the reaction TaCp(CO)* → Ta(Cp)* + CO* on Si-terminated TaSi2(10-12) was studied in harmonic transition-state theory on r²SCAN+rVV10//rev-vdW-DF2 (remark: the same calculation in rev-vdW-DF2 missed its lab check on barriers), where its log10 of the backward rate constant in s⁻¹ (300 °C, per site at unit coverages) equals 6.1.
breakdown of Mo(C2H5)Cl3 already adsorbed on molybdenum (110) into MoCl3* and C2H5* was studied in harmonic transition-state theory on optB88-vdW//rev-vdW-DF2 (remark: the same calculation in rev-vdW-DF2 missed its lab check on barriers; only an estimate, as no saddle converged), where its log10 of the backward rate constant in s⁻¹ (300 °C, per site at unit coverages) equals 13.1.